Q: What does transition-state theory on rev-vdW-DF2//r2SCAN+rVV10 (no better than guessing on published processes) give for the initial uptake of bis(ethylcyclopentadienyl)ruthenium after the inhibitor 3-hexyne (100 Pa; a layer with a one-molecule gap in each cell wherever it stays) on bare Co(0001) versus methylated amorphous SiO2 (a model of SiOCH), with 2.8 Si-CH3 and 1.4 OH per nm² (precursor at 10 Pa) (remark: this method missed its lab check on sticking probabilities; first steps on ideal surfaces, not a film's selectivity; one patch of a glass that a learned potential made; the slab may have a lower form; this approach missed its lab check on selectivity; uptake on Co(0001) is rough; uptake on SiOCH may be too high)?
A: The decadic logarithm of the uptake rate ratio r(Co(0001))/r(SiOCH) at 250 °C is 10.4 and the decadic logarithm of the uptake rate ratio r(Co(0001))/r(SiOCH) at 350 °C is 8.0.